DFT results

According to DFT (PBEsol), a neutral H interstitial in KCuF3 in Pm-3m (40-atom cell, from the pure elements) has an E_form of 2.1 eV.
At the vdW-DF3-opt1 level, a neutral In-on-Bi antisite (site 1 of 2) in Ni2InBi in P-6m2 (36-atom cell, from the pure elements) (remark: doubtful: it includes the strain energy of another functional's geometry) shows an E_form of -0.4 eV.
According to r²SCAN+D3(BJ), a neutral Ga interstitial in In4Ga2AlAs7 in Cm (42-atom cell, from the pure elements) (remark: doubtful: it includes the strain energy of another functional's geometry) has an E_form of 2.5 eV.
At the DFT (PBEsol) level, a neutral Cu vacancy (8-fold site) in AgCu2Al in P4mm (32-atom cell, from the pure elements) shows an E_form of 0.8 eV.